cubic Y2O3 (space group Ia-3, #206), F-Ca pair (F_O–Ca_Y), in its lowest form at each charge; HSEsol (remark: not checked against measurements); relaxation volume (charge 0): 2.3 Å³; slope of the formation energy with tensile biaxial strain in the (001) plane (charge 0, minimum over orientations): -31 meV/%; slope of the formation energy with tensile biaxial strain in the (001) plane (charge 0, maximum over orientations): -16 meV/%; slope of the formation energy with tensile strain under uniaxial stress along [110] (charge 0, minimum over orientations): -14 meV/%; slope of the formation energy with tensile strain under uniaxial stress along [110] (charge 0, maximum over orientations): -3 meV/%
the reaction MoH(Cp)* → MoH* + (Cp)* on Mo/Si-terminated tetragonal MoSi2(110); optB88-vdW//rev-vdW-DF2 (remark: this method puts whole depositions too far uphill); reaction energy (each species adsorbed separately): 2.24 eV
zinc and tin co-doped zinc blende AlN, 4.17 at.% Zn and 4.17 at.% Sn on the cation sublattice, stress-free, one quasi-random Al44Zn2Sn2N48 cell; PBEsol (remark: not checked against measurements); lattice constant a: 4.407 Å
an O dangling bond (backed by one Si) with added F near the interface of SiO2 on Si(001) (model 3), 5.4 Å into the amorphous SiO2 from interface 1; HISS (remark: one site in one model; the site was built around H, so may be tight; a lower structure may be missing; the passivant doesn't stay bonded at the defect; the defect moves or rebonds away from this site; not checked against measurements); passivation reaction energy (negative if exothermic) exchanging atoms with F2 molecules (Fermi level at mid-gap of Si): -1.70 eV; passivation reaction energy (negative if exothermic) from HF, releasing 1/2 H2 (Fermi level at mid-gap of Si): 1.34 eV
a-Ga2O3, Ga atom (bonded to 5 O; 4.00 Å from the defect) at an O vacancy holding one H (charge -1; as H on metal; the missing O was bonded to 3 Ga; nearest metals Ga at 1.6 Å, Ga at 1.9 Å, Ga at 2.1 Å, Ga at 3.2 Å and Ga at 3.4 Å); LAK on r²SCAN geometries (remark: such values missed their lab check; a learned potential made the glass; metals trap two of the electrons); quadrupole coupling C_Q of ⁷¹Ga: -10.9 MHz
amorphous gallium-zinc oxide (2:1 Ga:Zn), O atom (neighbours Ga at 1.84 Å (which has 4 O), Ga at 1.88 Å (3 O), Zn at 1.94 Å (4 O); 2.94 Å from the defect) at an O vacancy (charge 0; the missing O was bonded to 3 Ga; nearest metals Ga at 1.4 Å, Ga at 1.9 Å, Ga at 2.7 Å, Zn at 3.2 Å and Ga at 3.5 Å); HSE06 on r²SCAN geometries (remark: such values missed their lab check; a learned potential made the glass); quadrupole coupling C_Q of ¹⁷O: 4.92 MHz; field-gradient asymmetry η: 0.33
GeAsSe (space group Pnna, #52), Au interstitial; DD-RSH-CAM (remark: a lower state may be missing; spin-orbit coupling matters here, and is left out; less sure for a partly filled d or f shell; this method missed its lab check); transition level above valence band (+1/-1): 2.00 eV; transition level below conduction band (+1/-1): 0.46 eV
(2×1) Ge(100) with one hydrogen atom chemisorbed on each atom of the surface dimers, etch step (*Ge)2(*GeH)GeBr + H2O(g) → (*Ge)2GeBr(OH) + *GeH2 (H2O breaking the Ge-Ge dimer bond), 1.28 nm² cell; HSE06-D3(BJ)//r²SCAN+rVV10 (remark: its k-points omit Γ, so the gap may be too wide); computed gap of the thin slab with its surface states (before the step): 1.75 eV; highest occupied level of the slab (before the step, relative to vacuum): -5.41 eV; lowest unoccupied level of the slab (before the step, relative to vacuum): -3.66 eV; computed gap of the thin slab with its surface states (at the transition state): 1.67 eV; computed gap of the thin slab with its surface states (with the products adsorbed): 1.85 eV
substitutional bismuth impurity at the Σ5 (210)[001] symmetric tilt grain boundary in face-centered cubic aluminum, one Bi atom per 0.18 nm² of boundary, pulled along its normal at 0 K with the lateral lattice held, 32-site bicrystal 4.0 Å across at its narrowest with boundaries 15 Å apart, strain counted from the clean bicrystal's length, tension positive; r2SCAN (remark: not fully relaxed); normal stress (at 18% strain): 2.9 GPa; normal stress (at 24% strain): 2.6 GPa
the gas-phase ion-pair formation e⁻ + YEt2(OH) → YEt(OH)⁺ (rearranged) + C2H5⁻ + e⁻; PBE0-D3(BJ)//ωB97X-D3(BJ) (remark: not checked against measurements); thermochemical threshold energy at 0 K: 8.27 eV
HfB2 (space group P6/mmm), Si migration by the vacancy mechanism, on Hf's site, paired with a vacancy of Hf; r2SCAN; Bader charge of Si (at the transition state): 0.52 e; magnetic moment of Si (at the transition state): 0 μB; relaxation volume (at the transition state): 1.9 Å³; shortest Si-B distance (at the transition state): 2.19 Å; shortest Si-Hf distance (at the transition state): 2.55 Å
RhF6 adsorbed on Al/Rh-terminated RhAl(110) precovered with 4.0 C2H5 per nm², 1.01 nm² cell; rev-vdW-DF2 (remark: the layer rearranges into a higher form than its reference, and a lower one may exist; an adsorbed state may be short-lived; it may split as it lands); net Bader charge on the adsorbate: -2.53 e; work function change on adsorption: 1.57 eV; highest harmonic wavenumber of the adsorbate: 603 cm-1
Mo(CH2CHCH2)Cp(CO)2 adsorbed on Mo(110) precovered with 11.4 O per nm², 1.75 nm² cell; r²SCAN+rVV10//rev-vdW-DF2 (remark: the same calculation in rev-vdW-DF2 missed its lab check on clean surfaces; the layer rearranges into a higher form than its reference, and a lower one may exist; it may split as it lands; the layer has a lower arrangement that the search missed); change in adsorption energy from the clean surface (positive if weaker): 3.63 eV
regular Si-Si bond plus S near the Si4O5N2-on-Si(001) interface, 0.1 Å into the amorphous Si4O5N2 from interface 2; HSE06 (remark: one site in one model; a lower state of another sort isn't counted; the passivant doesn't stay bonded at the defect; includes a wider rearrangement of the stack; not checked against measurements); binding energy (positive if bound) relative to a free S atom (charge 0 before and after): 3.51 eV; binding energy (positive if bound) relative to a free S atom (Fermi level at the VBM of Si): 3.51 eV; binding energy (positive if bound) relative to a free S atom (Fermi level at mid-gap of Si): 3.51 eV; binding energy (positive if bound) relative to a free S atom (Fermi level at the CBM of Si): 3.51 eV
InSb (F-43m) with Be on 3.12% of the In sites (4.5×10²⁰ cm⁻³), periodic array of neutral dopants, at the undoped r2SCAN+rVV10 lattice, no spin-orbit coupling; HSE06 on r²SCAN geometries (remark: not checked against measurements); Fermi level below the valence band edge (undoped host with as many holes in jellium): 0.205 eV
F-covered Si(100)-p(2×1) with all dimers doubly occupied (one F per dimer Si), surface F atom (bonded to Ta of the adsorbate; 0.9 Å above the adsorbate-free surface's top heavy atom) beside reacted Ta(NMe2)5 (split into C8H24FN4Ta (with F from the slab, with no bond to the surface) and C2H6N (on Si)), coverage 0.85 per nm²; r²SCAN ΔSCF on r²SCAN+rVV10 geometries (remark: its lab check passed, but had no case like this; other products may be lower); core-level F 1s binding energy (from the vacuum level of the adsorbate-free surface, calibrated to one measured line): 689.80 eV
rutile TiO2, Pd-for-Ti substitution, charge -2, spin 1, about D2h symmetry, nucleus: Ti with 6 O at 1.86 to 2.03 Å, 3.53 Å from the atom with the most spin, mean of 4 alike; HSE06 (remark: hardly checked against measurements for such a metal; much of the isotropic part may be the PAW potential's error; the orbital term is left out, and may be large); isotropic ⁴⁷Ti hyperfine coupling a: 0.45 MHz
C-on-Si substitution near the interface of a nitrided SiO2 layer on 4H-SiC(11-20), 0.9 Å into the 4H-SiC from interface 1, at a site bonded to 1 C + 2 N + 1 O; HISS (remark: one site in one model; shallow levels aren't counted); stable charge with the Fermi level at the VBM of 4H-SiC: 1 e; stable charge with the Fermi level at the CBM of 4H-SiC: -1 e
bilayer of SnSSe (S-Sn-Se from the bottom) in AbC BcA stacking, sites lettered from the bottom, anions in capitals; optB86b-vdW (remark: not checked against measurements); electrostatic potential step (vacuum above minus below): 612.7 mV; interlayer shear mode of rigid layers: 14.0 cm-1; interlayer breathing mode of rigid layers: 28.3 cm-1
gaseous Mg(tBu)2, name: bis(tert-butyl)magnesium; binary-encounter-Bethe (BEB) theory on G0W0 levels//ωB97X-D3(BJ) (remark: not checked against measurements); electron energy at the peak of the ionization cross section: 68 eV
hydroxylated monoclinic HfO2 (-111) facet with 2.3 terminal OH and 2.3 μ-OH groups per nm², surface Hf atom (bonded to 6 O, and to N of the adsorbate; 1.8 Å below the adsorbate-free surface's top heavy atom; one of 2 alike) beside the adsorbed product of the step O-H* + Sn(NMe2)4 → O-Sn(NMe2)3* + HNMe2, coverage 0.76 per nm²; PBEsol ΔSCF on r²SCAN+rVV10 geometries (remark: its lab check passed, but had no case like this; its calibration, in a metal, may not carry over; the product may have lower forms; less sure, as electrons probably drifted into a level that the hole pulls down; less sure for a transition metal in a compound); core-level Hf 4f7/2 binding energy (from the vacuum level of the adsorbate-free surface, calibrated to one measured line): 21.02 eV
SiO2(101) (α-cristobalite, single SiOH: 4.9 nm⁻²), Al atom (in CH4Al; bonded to H and C, and to 2 O of the surface) of the adsorbed product of the step O-AlMe(OiPr)* → O-AlHMe* + Me2C=O (earlier: AlMe2(OiPr) monomer binds at O-H and loses Me as CH4), coverage 0.61 per nm²; HSE06 ΔSCF on r²SCAN+rVV10 geometries (remark: not checked against measurements; the product may have lower forms); core-level Al 2p3/2 binding-energy shift (relative to Al bonded to O and 2 C in gaseous AlMe2(OiPr)): -0.13 eV
4H-SiC, O-for-C substitution, 4H polytype, hexagonal (h) C site, neutral, O relaxed off the site; r²SCAN + T-matrix (remark: not checked against measurements; rough, as a distortion around the defect is nearly unstable); lowest resonant phonon-scattering frequency (sharp or broad, from the scattering phase shifts): 2.8 THz
shorted MIM structure with cobalt-terminated CoAl(001) plates and a (001)-oriented P4mm PbZr0.5Ti0.5O3 insulator, 16 cation planes thick, ending in (Zr,Ti)O2 below and PbO above, ordered alloy, CsCl-type CoAl strained to fit the film, abrupt single-domain model, polarized away from the top interface; r²SCAN+rVV10 (remark: not checked against measurements; a band edge is near the Fermi level in r2SCAN+rVV10, so carriers may spill into the film); out-of-plane polarization in the film's middle as a share of the bulk's: 88 %